| Compound | Space group | Functional | Theoretical band gap [eV] |
|---|---|---|---|
| Zn2B2O5 | Cm | HSE | 5.19 |